rev-vdW-DF2 run on the reaction Cu(P(CH3)3)(acac)* → Cu(acac)* + P(CH3)3* on Al-terminated θ-CuAl2(001) precovered with 5.5 CH3 per nm², 1.83 nm² cell, acac: acetylacetonate (remark: the saddle has no imaginary mode on a rigid slab; the surface itself rearranges; the layer rearranges into a higher form than its reference, and a lower one may exist; further bonds break past the saddle) finished: Cu-P distance in the transition state (breaking bond) = 3.51 Å, net Bader charge on the adsorbate in the transition state = -3.45 e, zero-point correction to the forward barrier = 0.02 eV